Relaxed structures from a DFT study of HNEtMe adsorbed on Si(111), with one H on each top Si atom

They can include metastable forms and reference structures, such as a clean host or a free molecule. Learned potentials proposed many of the starting structures, and made any amorphous part.

A slab (C3H27NSi54), relaxed in r2SCAN+rVV10 with the first 27 atoms held:
85
Lattice="11.531 0 0 -5.7655 9.9862 0 0 0 31" pbc="T T F"
H 1.922 1.11 5
H 5.766 1.11 5
H 9.609 1.11 5
H 0 4.438 5
H 3.844 4.438 5
H 7.687 4.438 5
H -1.922 7.767 5
H 1.922 7.767 5
H 5.766 7.767 5
Si 1.922 1.11 6.496
Si 5.766 1.11 6.496
Si 9.609 1.11 6.496
Si 0 4.438 6.496
Si 3.844 4.438 6.496
Si 7.687 4.438 6.496
Si -1.922 7.767 6.496
Si 1.922 7.767 6.496
Si 5.766 7.767 6.496
Si 0 0 7.28
Si 3.844 0 7.28
Si 7.687 0 7.28
Si -1.922 3.329 7.28
Si 1.922 3.329 7.28
Si 5.766 3.329 7.28
Si -3.844 6.657 7.28
Si 0 6.657 7.28
Si 3.844 6.657 7.28
Si 0.001 0.004 9.631
Si 7.688 0 9.629
Si -1.918 3.327 9.631
Si 1.921 3.329 9.633
Si 5.767 3.329 9.628
Si -3.845 6.658 9.624
Si 0.003 6.656 9.63
Si 3.842 6.656 9.63
Si -1.921 9.985 9.627
Si 0.003 2.22 10.435
Si 3.845 2.218 10.41
Si 7.69 2.219 10.414
Si -1.923 5.549 10.405
Si 1.924 5.546 10.429
Si 5.767 5.548 10.412
Si -3.843 8.875 10.41
Si 0.001 8.876 10.413
Si 3.846 8.876 10.412
Si 0.005 2.224 12.796
Si 3.848 2.217 12.759
Si 7.69 2.219 12.765
Si -1.92 5.548 12.75
Si 1.923 5.544 12.787
Si 5.767 5.546 12.762
Si -3.842 8.876 12.759
Si 0.001 8.875 12.764
Si 3.846 8.876 12.762
Si 1.935 1.104 13.53
Si 5.769 1.108 13.524
Si 9.608 1.105 13.531
Si -0.01 4.449 13.544
Si 3.853 4.43 13.53
Si 7.693 4.44 13.521
Si -1.922 7.764 13.52
Si 1.925 7.771 13.528
Si 5.769 7.766 13.523
H 1.979 1.068 15.022
H 5.765 1.11 15.021
H 9.583 1.087 15.026
H 3.892 4.41 15.023
H 7.699 4.443 15.018
H -0.052 4.487 15.033
H -1.922 7.758 15.017
H 1.923 7.796 15.024
H 5.769 7.768 15.021
H 2.297 5.694 16.364
H 0.388 1.363 16.654
H -0.736 2.714 16.801
N 1.275 3.241 16.927
C 0.201 2.298 17.182
H 2.169 2.819 17.155
H 0.165 4.924 17.377
C 2.252 5.437 17.423
C 1.114 4.472 17.687
H 3.213 4.997 17.702
H 2.126 6.356 17.997
H 0.054 2.072 18.251
H 1.023 4.279 18.771

A slab (C3H27NSi54), relaxed in r2SCAN+rVV10 with the first 27 atoms held:
85
Lattice="11.531 0 0 -5.7655 9.9862 0 0 0 31" pbc="T T F"
H 1.922 1.11 5
H 5.766 1.11 5
H 9.609 1.11 5
H 0 4.438 5
H 3.844 4.438 5
H 7.687 4.438 5
H -1.922 7.767 5
H 1.922 7.767 5
H 5.766 7.767 5
Si 1.922 1.11 6.496
Si 5.766 1.11 6.496
Si 9.609 1.11 6.496
Si 0 4.438 6.496
Si 3.844 4.438 6.496
Si 7.687 4.438 6.496
Si -1.922 7.767 6.496
Si 1.922 7.767 6.496
Si 5.766 7.767 6.496
Si 0 0 7.28
Si 3.844 0 7.28
Si 7.687 0 7.28
Si -1.922 3.329 7.28
Si 1.922 3.329 7.28
Si 5.766 3.329 7.28
Si -3.844 6.657 7.28
Si 0 6.657 7.28
Si 3.844 6.657 7.28
Si 0.001 0.001 9.626
Si 3.846 0.001 9.63
Si 7.687 0 9.629
Si -1.921 3.328 9.629
Si 1.922 3.332 9.632
Si 5.766 3.328 9.629
Si -3.844 6.658 9.625
Si 0.003 6.656 9.631
Si 3.84 6.655 9.63
Si 0.002 2.219 10.414
Si 3.844 2.22 10.419
Si 7.688 2.219 10.417
Si -1.922 5.549 10.409
Si 1.922 5.547 10.435
Si 5.767 5.549 10.409
Si -3.842 8.877 10.41
Si 0.002 8.875 10.42
Si 3.846 8.877 10.409
Si 0 2.221 12.765
Si 3.846 2.221 12.773
Si 7.688 2.219 12.769
Si -1.922 5.546 12.756
Si 1.918 5.545 12.796
Si 5.767 5.549 12.757
Si -3.842 8.877 12.759
Si 0.004 8.874 12.774
Si 3.847 8.877 12.757
Si 1.922 1.107 13.525
Si 5.767 1.108 13.532
Si 9.612 1.107 13.526
Si -0.013 4.435 13.538
Si 3.852 4.442 13.534
Si 7.688 4.441 13.523
Si -1.923 7.764 13.523
Si 1.932 7.771 13.534
Si 5.768 7.767 13.521
H 1.921 1.088 15.02
H 5.768 1.11 15.029
H 9.615 1.103 15.022
H -0.058 4.427 15.027
H 7.69 4.447 15.02
H 3.899 4.452 15.027
H -1.94 7.761 15.019
H 1.962 7.8 15.027
H 5.767 7.766 15.017
H 0.118 7.113 16.438
H 2.801 3.206 16.664
H 1.06 2.946 16.766
N 1.656 4.934 16.962
C 1.894 3.518 17.183
H 2.478 5.467 17.223
H -0.37 4.862 17.363
C 0.292 6.903 17.494
C 0.507 5.42 17.713
H 1.166 7.479 17.81
H -0.567 7.261 18.064
H 1.987 3.244 18.246
H 0.597 5.204 18.793

A slab (C3H27NSi54), relaxed in r2SCAN+rVV10 with the first 27 atoms held:
85
Lattice="11.531 0 0 -5.7655 9.9862 0 0 0 31" pbc="T T F"
H 1.922 1.11 5
H 5.766 1.11 5
H 9.609 1.11 5
H 0 4.438 5
H 3.844 4.438 5
H 7.687 4.438 5
H -1.922 7.767 5
H 1.922 7.767 5
H 5.766 7.767 5
Si 1.922 1.11 6.496
Si 5.766 1.11 6.496
Si 9.609 1.11 6.496
Si 0 4.438 6.496
Si 3.844 4.438 6.496
Si 7.687 4.438 6.496
Si -1.922 7.767 6.496
Si 1.922 7.767 6.496
Si 5.766 7.767 6.496
Si 0 0 7.28
Si 3.844 0 7.28
Si 7.687 0 7.28
Si -1.922 3.329 7.28
Si 1.922 3.329 7.28
Si 5.766 3.329 7.28
Si -3.844 6.657 7.28
Si 0 6.657 7.28
Si 3.844 6.657 7.28
Si -0.001 0 9.629
Si -1.922 3.329 9.629
Si 1.921 3.329 9.629
Si 5.765 3.333 9.63
Si -0.001 6.655 9.63
Si 3.846 6.655 9.632
Si 7.684 6.655 9.631
Si -1.923 9.985 9.625
Si 1.921 9.985 9.626
Si 0 2.219 10.416
Si 3.844 2.217 10.407
Si 7.686 2.217 10.409
Si -1.924 5.547 10.42
Si 1.923 5.547 10.419
Si 5.765 5.549 10.436
Si -3.843 8.876 10.411
Si -0.001 8.876 10.409
Si 3.843 8.875 10.413
Si -0.001 2.218 12.768
Si 3.843 2.216 12.754
Si 7.686 2.216 12.758
Si -1.925 5.546 12.774
Si 1.923 5.545 12.773
Si 5.764 5.553 12.797
Si -3.846 8.877 12.759
Si -0.002 8.875 12.757
Si 3.844 8.876 12.763
Si 1.925 1.108 13.523
Si 5.764 1.107 13.519
Si 9.607 1.108 13.525
Si -0.001 4.437 13.531
Si 3.843 4.427 13.532
Si 7.687 4.428 13.534
Si -1.923 7.77 13.524
Si 1.919 7.769 13.523
Si 5.766 7.779 13.54
H 1.93 1.107 15.019
H 5.763 1.109 15.016
H 9.603 1.107 15.022
H 0.001 4.435 15.028
H 3.826 4.374 15.024
H 7.7 4.39 15.027
H -1.913 7.783 15.02
H 1.901 7.784 15.017
H 5.772 7.824 15.03
H -3.713 6.458 16.386
H 3.123 5.867 16.66
H 3.703 7.523 16.837
N 5.188 6.067 16.947
H 5.286 5.082 17.168
C 3.826 6.5 17.203
C 7.573 6.355 17.444
H 6.059 7.882 17.41
H 7.688 5.301 17.713
C 6.16 6.833 17.712
H -3.235 6.928 18.025
H 3.55 6.492 18.27
H 5.948 6.804 18.796

A slab (C3H27NSi54), relaxed in r2SCAN+rVV10 with the first 27 atoms held:
85
Lattice="11.531 0 0 -5.7655 9.9862 0 0 0 31" pbc="T T F"
H 1.922 1.11 5
H 5.766 1.11 5
H 9.609 1.11 5
H 0 4.438 5
H 3.844 4.438 5
H 7.687 4.438 5
H -1.922 7.767 5
H 1.922 7.767 5
H 5.766 7.767 5
Si 1.922 1.11 6.496
Si 5.766 1.11 6.496
Si 9.609 1.11 6.496
Si 0 4.438 6.496
Si 3.844 4.438 6.496
Si 7.687 4.438 6.496
Si -1.922 7.767 6.496
Si 1.922 7.767 6.496
Si 5.766 7.767 6.496
Si 0 0 7.28
Si 3.844 0 7.28
Si 7.687 0 7.28
Si -1.922 3.329 7.28
Si 1.922 3.329 7.28
Si 5.766 3.329 7.28
Si -3.844 6.657 7.28
Si 0 6.657 7.28
Si 3.844 6.657 7.28
Si -0.002 0.001 9.628
Si 3.845 0 9.63
Si 7.686 -0.001 9.63
Si -1.921 3.329 9.629
Si 1.922 3.328 9.628
Si 5.766 3.329 9.629
Si -3.843 6.657 9.629
Si 0 6.659 9.631
Si 3.844 6.658 9.628
Si 0.001 2.219 10.417
Si 3.844 2.219 10.415
Si 7.689 2.219 10.412
Si -1.921 5.547 10.419
Si 1.923 5.548 10.412
Si 5.766 5.548 10.415
Si -3.845 8.878 10.41
Si 0.001 8.877 10.424
Si 3.844 8.877 10.417
Si 0.002 2.218 12.769
Si 3.845 2.22 12.766
Si 7.69 2.22 12.762
Si -1.921 5.546 12.773
Si 1.925 5.547 12.761
Si 5.766 5.548 12.766
Si -3.848 8.879 12.758
Si 0.001 8.879 12.78
Si 3.845 8.877 12.769
Si 1.925 1.108 13.53
Si 5.769 1.117 13.53
Si 9.609 1.111 13.531
Si 0.007 4.438 13.528
Si 3.845 4.438 13.53
Si 7.686 4.436 13.529
Si -1.93 7.77 13.521
Si 1.926 7.763 13.529
Si 5.768 7.767 13.53
H 1.927 1.102 15.026
H 5.775 1.14 15.024
H 9.605 1.112 15.027
H 0.025 4.437 15.024
H 3.842 4.439 15.025
H 7.675 4.428 15.024
H 1.939 7.744 15.025
H -1.958 7.774 15.015
H 5.774 7.768 15.025
H -0.205 7.056 16.277
H -1.868 5.293 16.454
H -0.916 9.399 16.695
H 0.836 9.101 16.787
N -0.314 7.408 17.223
H -2.437 7.599 17.247
C -0.126 8.846 17.233
C -1.866 5.538 17.52
C -1.624 7.02 17.725
H -2.832 5.239 17.93
H -1.084 4.948 18
H -0.122 9.203 18.266
H -1.657 7.268 18.791
